Calculated properties

MGGAC run on VWRu [P4/nmm, No. 129], (100) surface plane, d_slab = 7.6 Å finished: WF = 4.02 eV
r2SCAN meta-GGA run on TiPt2Zn2 [C2/m, No. 12], (110) surface plane, d_slab = 9.8 Å finished: WF = 4.90 eV
BEEF-vdW run on VRh [P4/mmm], (110) surface, 21.0 Å film finished: WF = 4.75 eV
DFT (PBEsol) run on PtAg3Zn4, film with its surfaces parallel to the (110) planes, ~8 Å thick, outermost Ag replaced by In finished: WF = 4.32 eV
r²SCAN+rVV10 run on HfTaS2Se2, two-dimensional crystal finished: WF = 5.06 eV
HISS run on MoCoGa [F-43m, No. 216], (110) surface plane, d_slab = 9.8 Å finished: WF = 4.24 eV
DFT-LDA run on InSe (indium monoselenide), film with its surfaces parallel to the (001) planes, around 9 Å in thickness (remark: doubtful) finished: WF = 4.57 eV
r2SCAN meta-GGA run on PdAl, film with its surfaces parallel to the (110) planes, around 10 Å in thickness finished: WF = 4.63 eV
HSE12s run on AuPb3 [I-42m, No. 121], (100) surface plane, d_slab = 9.0 Å finished: WF = 3.86 eV
DFT-LDA run on Nb2Si [I4/mcm], (101) surface, 7.8 Å film finished: WF = 4.19 eV
r²SCAN+D3(BJ) run on TiVRuSn [F-43m, No. 216], (110) surface plane, d_slab = 11.1 Å finished: WF = 4.34 eV
r2SCAN meta-GGA run on YPdAuAg [I-4m2, No. 119], (100) surface plane, d_slab = 4.2 Å finished: WF = 3.99 eV
r2SCAN meta-GGA run on ScPd2Sn [P6_3/mmc, No. 194], (10-10) surface plane, d_slab = 3.9 Å finished: WF = 3.88 eV
r2SCAN meta-GGA run on Au6Cu5 [Immm, No. 71], (001) surface plane, d_slab = 11.8 Å finished: WF = 4.90 eV
r2SCAN meta-GGA run on La3ZnIn2 [P-3m1, No. 164], (10-10) surface plane, d_slab = 9.4 Å finished: WF = 3.13 eV
DFT (PBEsol) run on SrLaZn2Si2 [P-3m1], (11-20) surface, 4.2 Å film finished: WF = 3.18 eV